First-principles data

## gaseous CuCl(NMe3), name: chloro(trimethylamine)copper
ωB97M-V//ωB97X-D3(BJ) results
remark: not checked against measurements; the ion is at best metastable; a dipole-bound anion wouldn't show in this basis
electron affinity E(optimized neutral) − E(optimized anion): -0.45 eV

## gaseous SiCl3Br, name: bromotrichlorosilane
r2SCAN-D4//ωB97X-D3(BJ) results
remark: not checked against measurements
electron affinity E(optimized neutral) − E(optimized anion): 1.06 eV
negative-ion vertical detachment energy: 2.90 eV

## gaseous SiCl(C2H4), name: chloro(ethylene)silicon
ωB97M-V//ωB97X-D3(BJ) results
remark: not checked against measurements
electron affinity E(optimized neutral) − E(optimized anion): 2.27 eV

## gaseous ZnEt(NMe3), name: ethyl(trimethylamine)zinc
ωB97M-V//ωB97X-D3(BJ) results
remark: not checked against measurements
adiabatic electron affinity for forming the anion as weakly bound fragments: 0.59 eV

## gaseous Y(iPr-fmd)2, name: bis(N,N'-diisopropylformamidinato)yttrium
ωB97M-V//ωB97X-D3(BJ) results
remark: not checked against measurements; a ground state's spin is unsure; more diffuse functions might bind the anion more; the ion is at best metastable
electron affinity E(optimized neutral) − E(optimized anion): -0.08 eV
negative-ion vertical detachment energy: 0.14 eV

## gaseous W(CF3)Cl5, name: pentachloro(trifluoromethyl)tungsten
ωB97M-V//ωB97X-D3(BJ) results
remark: not checked against measurements; far from the other functionals
electron affinity E(optimized neutral) − E(optimized anion): 4.48 eV
negative-ion vertical detachment energy: 4.77 eV

## gaseous SOF4, name: thionyl tetrafluoride
CCSD(T)//ωB97X-D3(BJ) results
electron affinity E(optimized neutral) − E(optimized anion): 2.22 eV

## gaseous MoCl(NEtMe), name: chloro(ethylmethylamido)molybdenum
ωB97M-V//ωB97X-D3(BJ) results
remark: not checked against measurements; a ground state's spin is unsure
electron affinity E(optimized neutral) − E(optimized anion): 1.07 eV

## gaseous Mo(NCMe), name: (acetonitrile)molybdenum
CCSD(T)//ωB97X-D3(BJ) results
remark: not checked against measurements; a ground state's spin is unsure
electron affinity E(optimized neutral) − E(optimized anion): 0.72 eV
negative-ion vertical detachment energy: 0.74 eV

## gaseous ZrF2(NMe2)2, name: bis(dimethylamido)difluorozirconium
B2GP-PLYP-D3(BJ)//ωB97X-D3(BJ) results
remark: not checked against measurements; the ion is at best metastable; a dipole-bound anion wouldn't show in this basis
electron affinity E(optimized neutral) − E(optimized anion): -0.09 eV

## gaseous IrMe2, name: dimethyliridium
r2SCAN-D4//ωB97X-D3(BJ) results
remark: not checked against measurements; a ground state's spin is unsure
electron affinity E(optimized neutral) − E(optimized anion): 1.00 eV
negative-ion vertical detachment energy: 0.94 eV

## gaseous VO2Cl, name: chlorodioxovanadium
CCSD(T)//ωB97X-D3(BJ) results
remark: not checked against measurements
electron affinity E(optimized neutral) − E(optimized anion): 2.85 eV

## gaseous Al(SiCl3)Cl, name: chloro(trichlorosilyl)aluminium
ωB97M-V//ωB97X-D3(BJ) results
remark: not checked against measurements
electron affinity E(optimized neutral) − E(optimized anion): 2.81 eV

## gaseous BMe2(NCO), name: (isocyanato)dimethylborane
B2GP-PLYP-D3(BJ)//ωB97X-D3(BJ) results
remark: not checked against measurements; the ion is at best metastable
electron affinity E(optimized neutral) − E(optimized anion): -0.38 eV
negative-ion vertical detachment energy: 1.13 eV

## gaseous Ge(OH)(dmap), name: (1-dimethylamino-2-propoxo)(hydroxo)germanium
PBE0-D3(BJ)//ωB97X-D3(BJ) results
remark: not checked against measurements; the ion is at best metastable; a dipole-bound anion wouldn't show in this basis
adiabatic EA (anion rearranges during geometry optimization): -0.24 eV

## gaseous TiCl4(NH3), name: amminetetrachlorotitanium
ωB97M-V//ωB97X-D3(BJ) results
remark: not checked against measurements; far from the other functionals
electron affinity E(optimized neutral) − E(optimized anion): 2.89 eV
negative-ion vertical detachment energy: 3.30 eV

## gaseous thd, name: the neutral radical of the 2,2,6,6-tetramethyl-3,5-heptanedionato ligand
r2SCAN-D4//ωB97X-D3(BJ) results
remark: this method's mean absolute error is over its lab check's limit
electron affinity E(optimized neutral) − E(optimized anion): 2.80 eV

## gaseous SnMe3(NH2), name: amidotrimethyltin
PBE0-D3(BJ)//ωB97X-D3(BJ) results
remark: not checked against measurements; the ion is at best metastable
electron affinity E(optimized neutral) − E(optimized anion): -0.52 eV
negative-ion vertical detachment energy: 0.66 eV

## gaseous NiCpF, name: (cyclopentadienyl)fluoronickel
r2SCAN-D4//ωB97X-D3(BJ) results
remark: not checked against measurements; the double hybrid and the other functionals disagree
electron affinity E(optimized neutral) − E(optimized anion): 1.08 eV

## gaseous SCl2, name: sulfur dichloride
PBE0-D3(BJ)//ωB97X-D3(BJ) results
remark: this method's mean absolute error is over its lab check's limit
electron affinity E(optimized neutral) − E(optimized anion): 2.11 eV

## gaseous Mo(NtBu)2H, name: bis(tert-butylimido)hydridomolybdenum
PBE0-D3(BJ)//ωB97X-D3(BJ) results
remark: not checked against measurements; a ground state's spin is unsure
electron affinity E(optimized neutral) − E(optimized anion): 1.28 eV
negative-ion vertical detachment energy: 1.82 eV

## gaseous NiPr2, name: diisopropylaminyl radical
ωB97M-V//ωB97X-D3(BJ) results
electron affinity E(optimized neutral) − E(optimized anion): 0.74 eV

## gaseous ZnMe(NMe3), name: methyl(trimethylamine)zinc
ωB97M-V//ωB97X-D3(BJ) results
remark: not checked against measurements
adiabatic electron affinity for forming the anion as weakly bound fragments: 0.59 eV

## gaseous ZnMe(CH2Ph), name: (benzyl)(methyl)zinc
B2GP-PLYP-D3(BJ)//ωB97X-D3(BJ) results
remark: not checked against measurements; the ion is at best metastable
electron affinity E(optimized neutral) − E(optimized anion): -0.21 eV
negative-ion vertical detachment energy: 0.46 eV